DFT results

compound & case & method & remark & C_Q (e²qQ/h) of ¹⁷O [MHz] & EFG tensor asymmetry \\
\hline
amorphous indium gallium zinc oxide with an atomic ratio of In:Ga:Zn = 3:1:1 & O atom (bonded to 3 In and 1 Ga; 3.70 Å from the defect) at interstitial H (charge -1; as H on metal; nearest metals In at 1.8 Å, In at 2.2 Å, In at 2.8 Å, Ga at 3.6 Å and In at 3.6 Å) & r2SCAN & such values missed their lab check; a learned potential made the glass; the structure isn't a minimum in HSE06; usually not the lowest form at this charge; includes a lasting rearrangement of the glass & 4.71 & 0.48 \\